Calculations on the oxygen interstitial complexed with a monovacancy (Oᵢ–v_Si) in diamond cubic Si in Fd3̄m (charge +1, spin 1/2, about C2v symmetry, nucleus: Si with 4 Si at 2.36 to 2.37 Å, 5.76 Å from the atom with the most spin, mean of 2 alike) with PBEsol on HSE06 geometries (remark: another electronic state than HSE06's; the isotropic part lacks core polarization) yield an A_iso(²⁹Si) of -2.89 MHz and a ²⁹Si anisotropic hyperfine parameter b (with A∥ = a + 2b) of -0.33 MHz.

Calculations on the hydrogen interstitial complexed with a boron-for-silicon substitution (Hᵢ–B_Si) in 4H-SiC (4H polytype, charge -1, spin 1/2, on the hexagonal site of Si, about C3v symmetry, nucleus: Si with 4 C at 1.88 to 1.89 Å, 4.77 Å from the atom with the most spin, mean of 3 alike) with r2SCAN on HSE06 geometries (remark: the isotropic part lacks core polarization) yield an A_iso(²⁹Si) of -10.2 MHz and a ²⁹Si anisotropic hyperfine parameter b (with A∥ = a + 2b) of 0.12 MHz.

Calculations on an oxygen vacancy defect (v_O) in sinoite (Si₂N₂O) (charge -1, spin 1/2, about C1 symmetry, nucleus: Si with 3 N at 1.79 to 1.83 Å and 1 Si at 2.38 Å, 2.38 Å from the atom with the most spin) with r2SCAN on HSE06 geometries (remark: the isotropic part lacks core polarization) yield an A_iso(²⁹Si) of -9.51 MHz and a ²⁹Si anisotropic hyperfine parameter b (with A∥ = a + 2b) of -18.5 MHz.

Calculations on P on N's site in β-Si3N4 in P63/m (charge -1, spin 1/2, on the N site with 3 Si at a mean 1.74 Å, about C1 symmetry, nucleus: Si with 3 N at 1.75 to 1.76 Å, 1 P at 2.18 Å and 1 Si at 2.45 Å, with the most spin) with PBEsol on HSE06 geometries (remark: this charge is never the stable one; the isotropic part lacks core polarization) yield an A_iso(²⁹Si) of -251 MHz and a ²⁹Si anisotropic hyperfine parameter b (with A∥ = a + 2b) of -31.3 MHz.

Calculations on an oxygen vacancy defect complexed with an aluminum-for-silicon substitution (v_O–Al_Si) in α-quartz SiO₂ in P3₂21 (charge 0, spin 1/2, about C1 symmetry, nucleus: Si with 3 O at 1.60 to 1.61 Å, with the most spin) with PBEsol on HSE06 geometries (remark: this charge is never the stable one; the isotropic part lacks core polarization) yield an A_iso(²⁹Si) of -694 MHz and a ²⁹Si anisotropic hyperfine parameter b (with A∥ = a + 2b) of -41.3 MHz.

With r2SCAN on HSE06 geometries, we obtain for the boron interstitial (Bᵢ) in zinc-blende SiGe (an ordered alloy, charge 0, spin 1/2, about Cs symmetry, nucleus: Si with 1 B at 1.96 Å and 3 Ge at 2.38 to 2.47 Å, 2.92 Å from the atom with the most spin) (remark: this charge is never the stable one; the isotropic part lacks core polarization) an A_iso(²⁹Si) of -61.5 MHz and a ²⁹Si anisotropic hyperfine parameter b (with A∥ = a + 2b) of -0.79 MHz.